Simulation summary

ordered Ba0.5Ca1.5Au (C2/m, No. 12) / r2SCAN / compression modulus 23 GPa
BaGa4Sb2O12 (I4/m, No. 87) / r2SCAN / compression modulus 151 GPa
barium pyroborate (P21/c, No. 14) / r2SCAN / compression modulus 61 GPa
cobalt monophosphide (Pnma, No. 62) / r2SCAN / compression modulus 200 GPa
EuBr3·6H2O (P2/c, No. 13) / r2SCAN+rVV10 / compression modulus 22 GPa
Ta4W5 (P-3m1, No. 164) / r2SCAN / compression modulus 264 GPa
CrThS3 (Pnma) / r2SCAN / compression modulus 80 GPa
Ti6Ga2C (P-62m) / r2SCAN / compression modulus 144 GPa